optB86b-vdW gives CaZnN in P42/mmc a ΔEf of -0.5 eV/atom.
r²SCAN+rVV10 predicts that hexagonal Hf3NbC2N2 in P-6m2 has a ΔEf of -1.3 eV/atom.
DFT-PBEsol predicts that BaBiSbO6 in P312 has a ΔEf of -1.7 eV/atom.
vdW-DF-C09 predicts that In2Ga2S3Se in Cm (remark: doubtful: it includes the strain energy of another functional's geometry) has a ΔEf of -0.7 eV/atom.
DFT (LDA) gives TiTaNbRh in F-43m a ΔEf of -0.4 eV/atom.
DFT-PBEsol predicts that M'-LuTaO4 in P2/c has a ΔEf of -3.3 eV/atom.
RPA@r²SCAN gives ScGa3N3As in P3m1 a ΔEf of -0.6 eV/atom.
r²SCAN+D3(BJ)-ATM predicts that tetragonal LaAuCdGe2 in I-4m2 has a ΔEf of -0.5 eV/atom.
hybrid DFT (HSE06) predicts that monoclinic MgCu2SnSeTe3 in Cm has a ΔEf of -0.5 eV/atom.
RPA@r²SCAN predicts that MgLaAuGa in F-43m has a ΔEf of -0.6 eV/atom.
DFT (LDA) gives Sc4CSeS2 in P2/m (remark: doubtful: it includes the strain energy of another functional's geometry) a ΔEf of -1.7 eV/atom.
PET-OMAD-S (machine-learned potential) predicts that rhombohedral B4PSb3 in R3m has a ΔEf of 0.3 eV/atom.
rVV10 predicts that AuS2Cl in C2221 has a ΔEf of -0.3 eV/atom.
PET-OMat-S (machine-learned potential) predicts that tetragonal MoIr2CuAl4 in P4mm has a ΔEf of -0.5 eV/atom.
hybrid DFT (HSE06) predicts that monoclinic ordered Ta0.5Nb1.5PN in Cm has a ΔEf of -0.9 eV/atom.
DFT-PBEsol predicts that LiPbSb in P4/nmm has a ΔEf of -0.3 eV/atom.